Relaxed structures from a DFT study of Pb on Ga's site in Ga3AlP4 (P-43m)

They can include metastable forms and reference structures, such as a clean host or a free molecule. Learned potentials proposed many of the starting structures, and made any amorphous part.

A periodic cell (Al6Ga17P24Pb, charge +1), relaxed in r2SCAN:
48
Lattice="-5.4595 -5.4595 5.4595 -5.4595 5.4595 5.4595 -5.4595 0 -10.9189" pbc="T T T"
P -6.947 1.243 -6.703
Ga -8.14 -2.704 -5.495
Al -5.43 -0.039 -5.418
Ga -8.234 2.755 -5.424
P -9.425 -4.218 -4.218
P -6.814 -1.382 -4.07
P -9.566 1.36 -4.078
Pb -10.916 -2.741 -2.733
Ga -8.136 0.045 -2.745
Ga -2.727 -0.012 -2.729
Ga -10.916 2.738 -2.73
P -4.091 -1.358 -1.357
P -12.266 1.361 -1.381
P -6.804 1.387 -1.357
P -9.549 4.09 -1.366
P -9.43 -1.254 -1.25
Ga -8.137 -2.754 0.046
Al -10.928 0.041 0.042
Al -5.459 -0.003 -0.003
Ga -8.184 2.734 0.004
P -9.543 -4.098 1.371
P -12.265 -1.383 1.36
P -6.81 -1.353 1.384
P -9.545 1.385 1.382
P -4.103 1.363 1.361
P -6.824 4.102 1.358
Ga -10.903 -2.734 2.726
Ga -5.471 -2.733 2.734
Ga -8.187 0.007 2.731
Ga -2.776 -0.041 2.703
Ga -5.472 2.729 2.705
Ga -13.598 -0.041 2.759
Ga -10.902 2.73 2.754
P -6.83 -4.098 4.089
P -9.564 -1.353 4.076
P -4.11 -1.383 4.101
P -12.27 1.364 4.099
P -6.83 1.386 4.078
P -4.101 4.077 4.071
Ga -8.238 -2.756 5.412
Al -5.446 0.042 5.418
Al -5.486 5.42 5.419
Al -10.916 -0.003 5.463
Ga -8.191 2.734 5.456
P -6.946 -1.253 6.707
P -9.571 1.387 6.817
P -6.826 4.089 6.827
Ga -8.237 0.045 8.206

A periodic cell (Al6Ga17P24Pb, charge -1), relaxed in r2SCAN with forces of up to 0.21 eV/Å left:
48
Lattice="-5.4595 -5.4595 5.4595 -5.4595 5.4595 5.4595 -5.4595 0 -10.9189" pbc="T T T"
P -9.58 -1.38 -6.792
P -6.9 1.258 -6.749
Ga -8.114 -2.731 -5.52
Ga -8.19 2.721 -5.473
Al -5.477 -0.031 -5.432
P -9.153 -4.541 -4.508
P -6.845 -1.372 -4.055
P -4.068 1.33 -4.095
P -9.545 1.355 -4.103
Pb -10.696 -2.796 -2.907
Ga -10.883 2.739 -2.771
Ga -5.422 2.689 -2.75
Ga -5.468 -2.712 -2.691
Ga -8.167 0.044 -2.694
Ga -2.717 -0.019 -2.721
P -12.225 1.385 -1.431
P -6.794 1.392 -1.353
P -9.553 4.095 -1.363
P -6.839 -4.084 -1.349
P -4.1 -1.359 -1.345
P -9.419 -1.173 -1.146
Al -5.469 -0.006 0.007
Ga -8.2 2.724 0.006
Ga -8.161 -2.707 0.059
Al -10.946 0.056 0.054
P -4.084 1.332 1.341
P -12.228 -1.434 1.364
P -6.813 -1.345 1.417
P -9.577 1.41 1.407
P -6.822 4.081 1.357
Ga -13.568 -0.087 2.744
Ga -8.214 0.019 2.741
Ga -2.754 -0.037 2.745
Ga -5.448 2.688 2.67
Ga -5.478 -2.717 2.76
P -4.11 4.03 4.029
P -6.831 -4.093 4.103
P -9.589 -1.362 4.071
P -6.834 1.394 4.068
Ga -8.23 -2.713 5.435
Al -5.494 0.038 5.441
Al -5.47 5.371 5.381
Al -10.933 0.007 5.463
Ga -8.199 2.723 5.466
P -6.997 -1.205 6.707
P -9.601 1.402 6.832
P -6.83 4.09 6.817
Ga -8.242 0.045 8.206

A periodic cell (Al6Ga17P24Pb, atomic moments summing to 0.5 μB), relaxed in r2SCAN:
48
Lattice="-5.4595 -5.4595 5.4595 -5.4595 5.4595 5.4595 -5.4595 0 -10.9189" pbc="T T T"
P -6.971 1.182 -6.674
Ga -8.134 -2.729 -5.494
Al -5.439 -0.058 -5.419
Ga -8.223 2.731 -5.442
P -9.383 -4.281 -4.264
P -6.812 -1.396 -4.063
P -4.071 1.344 -4.103
P -9.562 1.355 -4.085
P -12.275 4.086 -4.1
Pb -10.907 -2.749 -2.739
Ga -8.131 0.041 -2.743
Ga -2.719 -0.024 -2.737
Ga -10.907 2.731 -2.739
P -4.083 -1.369 -1.357
P -12.252 1.356 -1.394
P -6.783 1.39 -1.372
P -9.542 4.086 -1.375
P -9.393 -1.211 -1.213
Ga -8.136 -2.743 0.036
Al -10.912 0.042 0.038
Al -5.452 -0.008 -0.01
Ga -8.181 2.723 -0.012
P -12.246 -1.404 1.341
P -4.085 1.349 1.345
P -6.815 4.091 1.34
P -6.795 -1.361 1.387
P -9.544 1.393 1.384
Ga -10.885 -2.743 2.702
Ga -5.469 -2.741 2.741
Ga -13.584 -0.06 2.731
Ga -2.773 -0.059 2.711
Ga -8.177 0.009 2.719
Ga -5.454 2.72 2.679
Ga -10.905 2.722 2.763
P -4.089 4.061 4.047
P -6.825 -4.112 4.086
P -9.558 -1.359 4.054
P -4.11 -1.402 4.105
P -12.273 1.351 4.099
P -6.815 1.392 4.06
Ga -8.223 -2.744 5.406
Al -5.449 0.04 5.408
Al -5.458 5.402 5.404
Al -10.905 -0.009 5.451
Ga -8.177 2.723 5.455
P -6.97 -1.213 6.661
P -9.574 1.389 6.814
Ga -8.228 0.042 8.188

A periodic cell (Al6Ga17P24Pb, charge -1), relaxed in r2SCAN:
48
Lattice="-5.4595 -5.4595 5.4595 -5.4595 5.4595 5.4595 -5.4595 0 -10.9189" pbc="T T T"
Ga -8.206 -0.035 -8.17
P -9.551 -1.385 -6.776
P -6.925 1.231 -6.706
Ga -8.105 -2.733 -5.487
Ga -8.186 2.727 -5.45
Al -5.458 -0.026 -5.413
P -9.266 -4.415 -4.392
P -9.535 1.37 -4.077
P -12.27 4.096 -4.087
P -6.817 -1.365 -4.037
Pb -10.691 -2.734 -2.745
Ga -5.443 -2.691 -2.66
Ga -2.708 -0.01 -2.719
Ga -8.119 0.078 -2.694
Ga -10.877 2.748 -2.74
P -12.216 1.385 -1.397
P -6.752 1.428 -1.352
P -9.533 4.111 -1.353
P -6.819 -4.081 -1.339
P -4.077 -1.341 -1.321
P -9.303 -1.068 -1.061
Al -5.45 0.014 0.02
Ga -8.178 2.737 0.011
Ga -8.115 -2.696 0.08
Al -10.91 0.085 0.083
P -9.513 -4.105 1.371
P -12.217 -1.406 1.365
P -6.763 -1.344 1.442
P -9.551 1.439 1.433
P -4.065 1.353 1.357
P -6.801 4.095 1.365
Ga -10.849 -2.722 2.722
Ga -13.563 -0.063 2.733
Ga -8.173 0.036 2.742
Ga -5.426 2.712 2.692
Ga -5.438 -2.728 2.785
P -4.078 4.053 4.048
P -6.813 -4.098 4.106
P -9.544 -1.335 4.082
P -6.801 1.406 4.087
Ga -8.196 -2.716 5.442
Al -5.449 5.387 5.398
Al -10.908 0.015 5.47
Al -5.461 0.039 5.453
Ga -8.174 2.73 5.48
P -6.947 -1.228 6.716
P -9.568 1.401 6.841
Ga -8.203 0.042 8.203

A periodic cell (Al6Ga17P24Pb, charge -1), relaxed in r2SCAN:
48
Lattice="-5.4595 -5.4595 5.4595 -5.4595 5.4595 5.4595 -5.4595 0 -10.9189" pbc="T T T"
P -7.019 1.141 -6.628
Ga -8.143 -2.732 -5.483
Al -5.471 -0.057 -5.407
Ga -8.228 2.726 -5.44
P -9.337 -4.339 -4.313
P -4.08 1.347 -4.102
P -9.576 1.371 -4.074
P -6.825 -1.393 -4.039
Pb -10.897 -2.746 -2.739
Ga -5.463 -2.728 -2.672
Ga -2.728 -0.012 -2.729
Ga -8.146 0.054 -2.722
Ga -10.915 2.743 -2.733
P -12.254 1.373 -1.391
P -6.778 1.406 -1.371
P -9.55 4.096 -1.359
P -6.835 -4.103 -1.346
P -4.093 -1.359 -1.341
P -9.357 -1.149 -1.151
Al -5.461 0.005 0.004
Al -10.909 0.058 0.047
Ga -8.188 2.722 -0.006
Ga -8.145 -2.715 0.051
P -12.244 -1.402 1.341
P -4.081 1.352 1.347
P -6.823 4.097 1.345
P -1.367 -1.364 1.36
P -6.797 -1.348 1.411
P -9.561 1.416 1.405
Ga -10.889 -2.733 2.694
Ga -13.59 -0.064 2.726
Ga -2.783 -0.062 2.736
Ga -8.189 0.026 2.73
Ga -5.451 2.726 2.673
Ga -5.485 -2.731 2.765
P -4.093 4.063 4.039
P -6.835 -4.11 4.104
P -4.132 -1.4 4.122
P -9.58 -1.348 4.051
P -6.817 1.414 4.058
Ga -8.231 -2.716 5.411
Al -5.474 0.054 5.419
Al -5.447 5.399 5.406
Al -10.918 0.005 5.458
Ga -8.189 2.722 5.467
P -7.018 -1.161 6.627
P -9.598 1.405 6.832
Ga -8.231 0.052 8.184

A periodic cell (Al12Ga35P48Pb, charge +1), relaxed in r2SCAN:
96
Lattice="5.4595 10.9189 5.4595 5.4595 5.4595 -10.9189 -5.4595 10.9189 -5.4595" pbc="T T T"
P 1.364 15.012 -12.286
Ga 2.734 13.651 -10.914
Al 0.022 16.339 -10.875
Ga 2.778 19.087 -10.872
P 3.966 9.676 -9.677
P 1.34 12.304 -9.571
P 4.094 15.018 -9.555
P -1.379 15.007 -9.542
P 1.364 17.747 -9.549
P 4.109 20.487 -9.539
Pb 5.458 8.207 -8.189
Ga -2.727 10.922 -8.198
Ga 2.68 10.971 -8.171
Ga 0 13.654 -8.19
Ga 5.459 13.655 -8.189
Ga 2.735 16.377 -8.183
Ga 5.458 19.103 -8.19
Ga 2.727 21.84 -8.181
Ga 5.458 24.563 -8.19
P 1.361 9.555 -6.828
P -1.344 12.276 -6.84
P 4.096 12.288 -6.824
P 1.365 15.013 -6.829
P 6.822 15.018 -6.826
P 4.095 17.746 -6.824
P 1.363 20.475 -6.825
P 6.807 20.483 -6.842
P 4.093 23.208 -6.823
P 3.982 6.714 -6.712
P 6.951 9.676 -6.704
Al 0.005 10.92 -5.456
Ga -2.682 13.669 -5.503
Ga 2.728 13.653 -5.455
Ga 8.185 13.65 -5.465
Al 0.009 16.378 -5.463
Al 5.45 16.372 -5.462
Ga 2.728 19.108 -5.462
Ga 8.141 19.085 -5.507
Al 5.447 21.836 -5.463
Ga 2.684 8.209 -5.414
Al 5.442 10.962 -5.412
P -3.983 12.175 -4.208
P 1.344 6.817 -4.078
P -1.353 9.545 -4.104
P 4.092 9.556 -4.09
P 1.365 12.285 -4.098
P 6.828 12.305 -4.076
P -1.359 15.017 -4.094
P 4.091 15.015 -4.092
P 9.551 15.013 -4.095
P 1.365 17.742 -4.103
P 6.812 17.745 -4.1
P 4.093 20.473 -4.098
Ga 8.141 16.338 -2.752
Ga 2.73 5.465 -2.725
Ga 0 8.193 -2.726
Ga 5.458 8.19 -2.722
Ga -2.685 10.88 -2.705
Ga 2.727 10.925 -2.723
Ga 0.008 13.649 -2.73
Ga 5.445 13.65 -2.719
Ga -2.676 16.433 -2.747
Ga 2.728 16.381 -2.731
Ga 0.014 19.113 -2.743
Ga 5.451 19.108 -2.731
P 1.362 4.095 -1.368
P -1.375 6.841 -1.38
P 4.097 6.822 -1.361
P 1.365 9.555 -1.367
P -1.353 12.284 -1.361
P 4.092 12.281 -1.36
P 1.366 15.014 -1.369
P 6.806 15.005 -1.355
P 4.097 17.742 -1.366
P -1.335 17.766 -1.356
P 1.377 20.468 -1.382
Al 0.019 5.504 -0.042
Ga 2.734 8.193 -0.003
Al 0.01 10.914 0.006
Al 5.458 10.916 0
Ga 2.728 13.648 -0.001
Ga 8.183 13.643 0.002
Al 0.013 16.377 0
Al 5.449 16.376 0.004
Ga 2.731 19.103 -0.005
P 1.364 6.831 1.365
P 4.095 9.555 1.364
P 1.363 12.288 1.363
P 6.818 12.284 1.364
P 4.088 15.014 1.366
P 1.364 17.75 1.361
Ga 2.726 10.915 2.722
Ga 5.458 13.649 2.723
Ga 2.727 16.38 2.723
P 4.094 12.285 4.088
Al 5.439 10.878 5.416

A periodic cell (Al12Ga35P48Pb, charge -1), relaxed in r2SCAN:
96
Lattice="5.4595 10.9189 5.4595 5.4595 5.4595 -10.9189 -5.4595 10.9189 -5.4595" pbc="T T T"
Ga 0.007 13.665 -13.655
P 1.366 15.041 -12.294
P 4.083 17.761 -12.291
Ga -2.724 13.65 -10.917
Ga 2.737 13.658 -10.938
Al -0.02 16.355 -10.886
Ga 2.757 19.151 -10.895
P 4.005 9.659 -9.649
P 1.379 12.297 -9.595
P 4.095 15.025 -9.566
P 1.366 17.758 -9.572
P -1.358 14.991 -9.531
P 4.127 20.486 -9.53
Pb 5.641 8.025 -8.229
Ga 0.008 8.191 -8.196
Ga -2.711 10.926 -8.194
Ga 2.723 10.942 -8.203
Ga 0.039 13.633 -8.23
Ga 5.461 13.658 -8.196
Ga 2.729 16.39 -8.201
Ga 5.471 19.108 -8.189
Ga 2.734 21.851 -8.19
P -1.297 12.29 -6.881
P 1.367 9.567 -6.832
P 4.094 12.3 -6.829
P 1.368 15.016 -6.849
P 6.83 15.019 -6.83
P 4.105 17.741 -6.832
P 1.368 20.478 -6.832
P 6.823 20.47 -6.845
P 4.105 23.213 -6.829
P 3.908 6.684 -6.645
P 6.971 9.781 -6.646
Al 0.006 5.464 -5.45
Ga -2.715 8.194 -5.471
Al 0 10.918 -5.468
Ga -2.648 13.659 -5.544
Ga 2.729 13.659 -5.468
Ga 8.198 13.656 -5.457
Al -0.001 16.362 -5.485
Al 5.465 16.376 -5.459
Ga 2.74 19.107 -5.474
Ga 8.184 19.118 -5.474
Al 5.471 21.837 -5.476
Ga 2.681 8.198 -5.418
Al 5.456 10.985 -5.412
P -3.738 11.94 -4.489
P 1.354 6.816 -4.067
P -1.297 9.502 -4.101
P 4.087 9.569 -4.096
P 1.361 12.292 -4.104
P 6.822 12.331 -4.059
P -1.372 15.031 -4.098
P 4.098 15.013 -4.094
P 9.558 15.037 -4.099
P 1.38 17.711 -4.143
P 6.828 17.744 -4.102
P 4.103 20.477 -4.111
Ga -2.651 10.86 -2.754
Ga 0.044 19.08 -2.78
Ga 0.009 2.728 -2.731
Ga -2.725 5.466 -2.732
Ga 2.736 5.452 -2.735
Ga 0.018 8.16 -2.721
Ga 5.459 8.195 -2.74
Ga 2.718 10.921 -2.728
Ga -0.004 13.656 -2.739
Ga 5.446 13.653 -2.696
Ga -2.693 16.439 -2.713
Ga 2.738 16.377 -2.736
Ga 8.148 16.351 -2.709
P 1.367 4.102 -1.367
P -1.363 6.839 -1.373
P 4.096 6.83 -1.373
P 1.357 9.559 -1.364
P 4.081 12.276 -1.358
P 1.367 15.019 -1.37
P 4.106 17.74 -1.372
P -1.318 17.782 -1.369
P 1.385 20.423 -1.439
P 6.799 14.998 -1.347
Al 0.018 21.764 -0.09
Al -0.008 5.481 -0.015
Ga 2.73 8.195 -0.004
Al -0.007 10.931 -0.012
Al 5.463 10.918 -0.002
Ga 2.729 13.651 0.002
Al 0.012 16.388 -0.001
P 1.367 6.834 1.358
P 4.105 9.55 1.356
P 1.364 12.283 1.357
P 6.828 12.284 1.358
P 4.096 15.016 1.365
P 1.373 17.757 1.359
Ga 2.739 10.918 2.721
P 4.102 12.281 4.089

A periodic cell (Al12Ga35P48Pb, atomic moments summing to 0.5 μB), relaxed in r2SCAN:
96
Lattice="5.4595 10.9189 5.4595 5.4595 5.4595 -10.9189 -5.4595 10.9189 -5.4595" pbc="T T T"
Ga 2.727 10.92 -13.648
Ga -0.001 13.653 -13.648
P 1.367 15.024 -12.287
Ga 2.728 13.649 -10.918
Al -0.004 16.331 -10.871
Ga 2.768 19.108 -10.881
P 3.945 9.709 -9.702
P 1.341 12.305 -9.572
P 4.092 15.016 -9.554
P 1.36 17.746 -9.559
P 6.817 17.743 -9.553
P -1.378 14.994 -9.524
P 4.113 20.482 -9.534
Ga 0.001 8.188 -8.187
Pb 5.468 8.162 -8.178
Ga -2.719 10.925 -8.194
Ga 2.686 10.963 -8.187
Ga 0.003 13.645 -8.198
Ga 5.457 13.644 -8.191
Ga 2.727 16.378 -8.188
Ga 5.458 19.106 -8.189
Ga 2.726 21.841 -8.183
P 1.366 9.557 -6.823
P -1.325 12.276 -6.85
P 4.092 12.284 -6.821
P 1.363 15.009 -6.834
P 6.819 15.016 -6.829
P 4.098 17.74 -6.827
P 1.361 20.471 -6.825
P 6.803 20.474 -6.845
P 4.093 23.208 -6.822
P 6.981 9.731 -6.668
P 3.913 6.658 -6.642
Ga 2.724 2.726 -5.452
Al 0.003 10.915 -5.458
Ga -2.672 13.65 -5.515
Ga 2.726 13.651 -5.459
Ga 8.189 13.653 -5.46
Al 0.005 16.37 -5.469
Al 5.453 16.371 -5.457
Ga 2.733 19.105 -5.464
Ga 8.152 19.102 -5.495
Al 5.453 21.834 -5.464
Al -0.009 5.46 -5.448
Ga 2.671 8.19 -5.402
Al 5.457 10.966 -5.411
P -3.923 12.119 -4.284
P 1.33 6.818 -4.059
P -1.336 9.532 -4.103
P 4.086 9.558 -4.095
P 1.362 12.284 -4.097
P 6.822 12.317 -4.065
P -1.365 15.019 -4.099
P 4.091 15.009 -4.089
P 9.548 15.025 -4.091
P 1.368 17.733 -4.113
P 6.818 17.741 -4.099
P 4.096 20.47 -4.098
Ga 0.027 19.107 -2.751
Ga -0.001 2.731 -2.726
Ga 2.725 5.461 -2.727
Ga -0.01 8.184 -2.721
Ga 5.455 8.189 -2.732
Ga -2.681 10.88 -2.735
Ga 2.721 10.917 -2.724
Ga -0.003 13.648 -2.732
Ga 5.438 13.644 -2.703
Ga 8.13 16.334 -2.722
Ga -2.677 16.433 -2.731
Ga 2.728 16.378 -2.731
P 1.366 4.096 -1.361
P -1.377 6.845 -1.376
P 4.096 6.823 -1.364
P 1.357 9.551 -1.367
P -1.364 12.283 -1.363
P 4.082 12.273 -1.355
P 1.363 15.012 -1.369
P 4.097 17.74 -1.367
P -1.326 17.777 -1.361
P 1.383 20.455 -1.401
P 6.787 14.992 -1.345
Al 0.001 21.787 -0.053
Al 0.001 5.498 -0.036
Ga 2.73 8.192 -0.003
Al 0.002 10.915 0.001
Al 5.459 10.914 0.002
Ga 2.723 13.646 0.003
Al 0.008 16.378 0.001
Ga 2.734 19.106 -0.004
P 1.367 6.827 1.361
P 4.098 9.551 1.362
P 6.817 12.282 1.367
P 4.087 15.011 1.368
P 1.364 17.75 1.363
Ga 2.73 10.915 2.725
P 4.094 12.281 4.094

A periodic cell (Al12Ga35P48Pb, charge -1), relaxed in r2SCAN:
96
Lattice="5.4595 10.9189 5.4595 5.4595 5.4595 -10.9189 -5.4595 10.9189 -5.4595" pbc="T T T"
Ga 2.732 10.918 -13.643
Ga 0 13.655 -13.649
P 1.365 15.03 -12.29
P 4.079 17.755 -12.291
Ga -2.728 13.646 -10.91
Ga 2.734 13.65 -10.929
Al -0.021 16.343 -10.883
Al 5.448 16.385 -10.928
Ga 2.772 19.137 -10.875
P 4.004 9.647 -9.646
P 1.373 12.291 -9.58
P 4.094 15.018 -9.561
P 6.815 17.738 -9.556
P 1.362 17.75 -9.566
P -1.36 14.984 -9.523
P 4.137 20.477 -9.513
Ga 0.004 8.186 -8.189
Ga -2.711 10.924 -8.192
Ga 2.723 10.935 -8.198
Ga 0.032 13.629 -8.213
Ga 5.461 13.649 -8.19
Ga 2.73 16.382 -8.197
Ga 5.474 19.103 -8.172
Ga 2.732 21.843 -8.184
Pb 5.646 8.095 -8.138
P -1.302 12.276 -6.865
P 1.372 9.555 -6.83
P 4.094 12.293 -6.822
P 1.37 15.01 -6.84
P 6.827 15.013 -6.826
P 4.102 17.734 -6.824
P 1.366 20.47 -6.827
P 6.825 20.466 -6.831
P 4.1 23.207 -6.82
P 3.898 6.66 -6.644
P 7.045 9.845 -6.574
Ga -2.72 8.186 -5.466
Al 0.008 10.906 -5.463
Ga -2.662 13.638 -5.534
Ga 8.194 13.646 -5.454
Ga 2.729 13.653 -5.459
Al -0.002 16.351 -5.475
Al 5.46 16.366 -5.454
Ga 2.739 19.102 -5.467
Ga 8.184 19.103 -5.466
Al 5.468 21.832 -5.467
Al -0.001 5.463 -5.44
Ga 2.681 8.183 -5.413
Al 5.458 10.992 -5.393
P -3.826 12.002 -4.417
P 1.347 6.814 -4.056
P -1.311 9.507 -4.098
P 4.088 9.561 -4.098
P 1.363 12.282 -4.096
P -1.377 15.015 -4.094
P 4.093 15.009 -4.085
P 9.554 15.025 -4.096
P 1.375 17.71 -4.136
P 6.82 17.735 -4.097
P 4.102 20.47 -4.104
P 6.82 12.335 -4.04
Ga -2.672 10.865 -2.758
Ga 0.05 19.088 -2.769
Ga 0.007 2.726 -2.726
Ga 2.735 5.447 -2.729
Ga 0.009 8.166 -2.714
Ga 5.455 8.19 -2.735
Ga 2.722 10.912 -2.722
Ga -0.001 13.651 -2.734
Ga 5.443 13.654 -2.682
Ga 8.14 16.337 -2.713
Ga -2.674 16.446 -2.718
Ga 2.731 16.374 -2.731
P 1.366 4.096 -1.36
P -1.366 6.833 -1.367
P 4.098 6.819 -1.365
P 1.357 9.556 -1.36
P 4.08 12.27 -1.35
P 1.364 15.015 -1.362
P 4.101 17.734 -1.367
P -1.309 17.788 -1.366
P 1.39 20.431 -1.427
P 6.792 14.998 -1.334
Al 0.012 21.763 -0.08
Al -0.009 5.474 -0.009
Ga 2.733 8.192 -0.004
Al 5.46 10.91 0.002
Ga 2.724 13.643 0.007
Al 0.007 16.383 0.005
P 1.369 6.831 1.36
P 4.104 9.545 1.363
P 6.822 12.277 1.363
P 4.09 15.009 1.37
P 1.369 17.75 1.366
Ga 2.733 10.914 2.723
P 4.098 12.275 4.089

A periodic cell (Al6Ga17P24Pb, charge +1), relaxed in HSE06 with forces of up to 0.14 eV/Å left:
48
Lattice="-5.4595 -5.4595 5.4595 -5.4595 5.4595 5.4595 -5.4595 0 -10.9189" pbc="T T T"
P -6.927 1.261 -6.724
Ga -8.147 -2.708 -5.49
Al -5.436 -0.036 -5.422
Ga -8.228 2.751 -5.43
P -9.445 -4.2 -4.195
P -6.816 -1.38 -4.072
P -9.565 1.361 -4.083
P -4.088 1.359 -4.092
P -12.28 4.093 -4.093
Pb -10.916 -2.732 -2.731
Ga -8.143 0.041 -2.743
Ga -2.727 -0.011 -2.73
Ga -10.916 2.734 -2.73
P -4.091 -1.358 -1.356
P -12.268 1.361 -1.377
P -6.802 1.383 -1.361
P -9.554 4.093 -1.366
P -9.447 -1.269 -1.263
Ga -8.143 -2.753 0.044
Al -10.925 0.04 0.038
Al -5.457 -0.001 -0.001
Ga -8.184 2.732 0
P -12.264 -1.381 1.356
P -6.81 -1.354 1.38
P -9.547 1.384 1.38
P -4.098 1.362 1.361
P -6.824 4.1 1.356
Ga -10.902 -2.732 2.724
Ga -5.472 -2.732 2.735
Ga -8.187 0.005 2.73
Ga -2.772 -0.04 2.706
Ga -5.469 2.729 2.705
Ga -13.601 -0.041 2.755
Ga -10.905 2.729 2.753
P -6.826 -4.1 4.093
P -9.565 -1.353 4.081
P -4.111 -1.38 4.105
P -12.275 1.363 4.099
P -6.827 1.385 4.079
P -4.1 4.079 4.073
Ga -8.231 -2.752 5.415
Al -5.451 0.04 5.422
Al -5.48 5.424 5.423
Al -10.918 -0.001 5.463
Ga -8.19 2.733 5.459
P -6.927 -1.269 6.724
P -9.571 1.383 6.821
Ga -8.231 0.041 8.203

A periodic cell (Al6Ga17P24Pb, net moment 1 μB), relaxed in HSE06:
48
Lattice="-5.4595 -5.4595 5.4595 -5.4595 5.4595 5.4595 -5.4595 0 -10.9189" pbc="T T T"
P -6.971 1.182 -6.674
Ga -8.134 -2.729 -5.494
Al -5.439 -0.058 -5.419
Ga -8.223 2.731 -5.442
P -9.383 -4.281 -4.264
P -6.812 -1.396 -4.063
P -4.071 1.344 -4.103
P -9.562 1.355 -4.085
P -12.275 4.086 -4.1
Pb -10.907 -2.749 -2.739
Ga -8.131 0.041 -2.743
Ga -2.719 -0.024 -2.737
Ga -10.907 2.731 -2.739
P -4.083 -1.369 -1.357
P -12.252 1.356 -1.394
P -6.783 1.39 -1.372
P -9.542 4.086 -1.375
P -9.393 -1.211 -1.213
Ga -8.136 -2.743 0.036
Al -10.912 0.042 0.038
Al -5.452 -0.008 -0.01
Ga -8.181 2.723 -0.012
P -12.246 -1.404 1.341
P -4.085 1.349 1.345
P -6.815 4.091 1.34
P -6.795 -1.361 1.387
P -9.544 1.393 1.384
Ga -10.885 -2.743 2.702
Ga -5.469 -2.741 2.741
Ga -13.584 -0.06 2.731
Ga -2.773 -0.059 2.711
Ga -8.177 0.009 2.719
Ga -5.454 2.72 2.679
Ga -10.905 2.722 2.763
P -4.089 4.061 4.047
P -6.825 -4.112 4.086
P -9.558 -1.359 4.054
P -4.11 -1.402 4.105
P -12.273 1.351 4.099
P -6.815 1.392 4.06
Ga -8.223 -2.744 5.406
Al -5.449 0.04 5.408
Al -5.458 5.402 5.404
Al -10.905 -0.009 5.451
Ga -8.177 2.723 5.455
P -6.97 -1.213 6.661
P -9.574 1.389 6.814
Ga -8.228 0.042 8.188

A periodic cell (Al6Ga17P24Pb, charge -1), relaxed in HSE06:
48
Lattice="-5.4595 -5.4595 5.4595 -5.4595 5.4595 5.4595 -5.4595 0 -10.9189" pbc="T T T"
P -9.58 -1.383 -6.791
P -6.888 1.271 -6.755
Ga -8.12 -2.728 -5.505
Ga -8.193 2.724 -5.48
Al -5.48 -0.027 -5.434
P -9.166 -4.534 -4.498
P -4.068 1.326 -4.096
P -9.542 1.353 -4.109
P -6.831 -1.374 -4.048
Pb -10.68 -2.802 -2.917
Ga -10.883 2.732 -2.772
Ga -5.462 -2.713 -2.678
Ga -8.174 0.033 -2.696
Ga -2.714 -0.024 -2.724
P -12.234 1.394 -1.423
P -6.797 1.391 -1.365
P -9.561 4.097 -1.364
P -6.835 -4.09 -1.341
P -4.095 -1.353 -1.334
P -9.437 -1.175 -1.15
Ga -8.17 -2.707 0.05
Al -5.477 -0.004 0.005
Ga -8.206 2.723 -0.003
Al -10.954 0.058 0.054
P -4.081 1.326 1.336
P -6.822 4.083 1.341
P -12.235 -1.435 1.362
P -6.814 -1.351 1.412
P -1.371 -1.369 1.365
P -9.582 1.411 1.404
Ga -10.878 -2.763 2.707
Ga -13.571 -0.084 2.744
Ga -8.206 0.025 2.735
Ga -5.45 2.691 2.66
Ga -5.482 -2.719 2.765
Ga -2.752 -0.033 2.753
P -4.118 4.033 4.027
P -6.836 -4.098 4.107
P -9.574 -1.363 4.066
P -6.823 1.395 4.069
Ga -8.221 -2.71 5.443
Al -5.493 0.032 5.444
Al -5.471 5.372 5.386
Al -10.92 0.003 5.458
Ga -8.194 2.72 5.471
P -6.986 -1.209 6.721
P -9.604 1.403 6.834
Ga -8.243 0.047 8.207

A periodic cell (Al6Ga17P24Pb, charge +1), relaxed in DD-RSH-CAM with forces of up to 0.17 eV/Å left:
48
Lattice="-5.4595 -5.4595 5.4595 -5.4595 5.4595 5.4595 -5.4595 0 -10.9189" pbc="T T T"
P -6.922 1.261 -6.723
Ga -8.147 -2.707 -5.49
Al -5.436 -0.035 -5.423
Ga -8.227 2.752 -5.43
P -9.45 -4.2 -4.196
P -6.812 -1.378 -4.075
P -9.568 1.357 -4.086
P -4.092 1.356 -4.094
P -12.277 4.095 -4.095
Pb -10.915 -2.733 -2.731
Ga -8.144 0.04 -2.744
Ga -2.727 -0.011 -2.73
Ga -10.916 2.734 -2.73
P -4.093 -1.355 -1.353
P -12.265 1.358 -1.374
P -6.8 1.38 -1.358
P -9.557 4.096 -1.363
P -9.452 -1.269 -1.263
Ga -8.144 -2.754 0.043
Al -10.926 0.039 0.037
Al -5.457 -0.001 -0.002
Ga -8.185 2.732 -0.001
P -12.261 -1.378 1.353
P -6.808 -1.352 1.376
P -9.549 1.38 1.377
P -4.101 1.36 1.358
P -6.822 4.104 1.353
Ga -10.902 -2.731 2.725
Ga -5.471 -2.731 2.734
Ga -8.187 0.004 2.73
Ga -2.771 -0.039 2.706
Ga -5.47 2.729 2.705
Ga -13.602 -0.04 2.755
Ga -10.903 2.729 2.753
P -6.823 -4.102 4.095
P -9.567 -1.35 4.085
P -4.114 -1.377 4.108
P -12.271 1.36 4.102
P -6.825 1.382 4.083
P -4.103 4.082 4.076
Ga -8.23 -2.753 5.416
Al -5.45 0.039 5.423
Al -5.48 5.424 5.424
Al -10.918 -0.001 5.463
Ga -8.19 2.733 5.46
P -6.921 -1.269 6.724
P -9.573 1.38 6.818
Ga -8.231 0.04 8.204
